compound	system	theory	remark	⁶⁷Zn principal hyperfine coupling constant (smallest in magnitude) [MHz]	⁶⁷Zn HFC tensor eigenvalue of intermediate magnitude [MHz]	zinc-67 hyperfine interaction along the principal axis of strongest coupling [MHz]
alpha-Al2O3	gallium–zinc defect pair (Ga_Al–Zn_Al), charge +1, spin 1, about C1 symmetry, nucleus: Zn with 6 O at 1.92 to 2.23 Å, part of the defect, 2.23 Å from the atom with the most spin	HSE06	HSE06, which gave the structure, may spread the hole too far; the isotropic part lacks core polarization	-51.8	-52.9	-67.8